First-principles data

An added Cl atom (bonded to 1 Si at 2.02 Å; 1.0 Å into the amorphous SiO2 from the interface) at a Si dangling bond (backed by two N and one O) with added Cl (charge 0; 0.1 Å into the amorphous SiO2 from the interface) in a stack of SiO2/Si3N4 interface was studied in HSE06 (remark: one small model of the interface), where its q_Cl (IAO, ground state) equals -0.26 e.